Calculated properties

DFT (LDA) predicts that Ba₂ZrSnO₆ (space group Fm-3m) has a cell volume per atom of 14 A^3/atom.
PET-MAD-S 1.6 (machine-learned potential) gives Sn₅C₃ (space group P-43m) a bulk modulus of 88 GPa.
vdW-DF-C09 predicts that PbCdSSe (space group R3m) (at 4 GPa) has a cell volume per atom of 23 A^3/atom.
DFT-PBEsol gives Be₁₂Ta (space group I4/mmm) (+4.5% biaxial strain in the (100) plane) (remark: doubtful) an E(ε) − E(0) of 35.99 meV per atom.
DFT-PBEsol gives LiTaO₃ (space group P4/mbm) a ρ_calc of 6.924 g/cm^3, an average distance from each atom to its closest neighbor of 2.051 angstrom, a lattice parameter a of 5.373 angstrom, a unit-cell parameter c of 3.919 angstrom and a shortest distance between tantalum and a neighbouring atom of 1.959 angstrom. As measured, LiTaO3 (3m, R3c) has a density of 7.45 g/cm³ (single crystal).
PET-MAD-S 1.6 (machine-learned potential) gives AlB₃P₄ (space group Imm2) (remark: doubtful: it includes the strain energy of another functional's geometry) a formation energy per atom of 0.2 eV atom⁻¹.
DFT-PBEsol gives AlBiFe₂O₆ (space group R3) (on the lattice of ScBiFe2O6) a total magnetic moment per atom of 0.6 μB per atom.
PET-MAD-S 1.6 (machine-learned potential) gives W₂CrO₉ (space group Cmmm) a Voigt–Reuss–Hill shear modulus of 111.7 GPa, an aggregate Young's modulus Y (VRH) of 274.9 GPa, a Poisson's ratio from the Hill-averaged bulk and shear moduli of 0.231, a polycrystalline P-wave velocity of 7.620 km/s, an isotropic aggregate V_S of 4.506 km/s and a Θ_D (elastic) of 614.0 K.
PBE0@PBE predicts that GaN has a calculated minimum direct band gap of 3.582 eV. Experimentally, it has a band gap of 3.4 eV (hexagonal).
PW91 gives SrZrO3 (space group Pnma) (remark: doubtful: it includes the strain energy of another functional's geometry) a formation energy per atom of -3.5 eV atom⁻¹. In experiments on it, the formation enthalpy is -1767.3 kJ/mol (298 K).
PET-OMat-S (machine-learned potential) gives RuCoSi₄ (space group R-3m) a formation energy per atom of -0.4 eV atom⁻¹.
PET-MAD-S 1.6 (machine-learned potential) predicts that Hf2ZrCN (space group R3m) has a formation energy per atom of -1.2 eV atom⁻¹.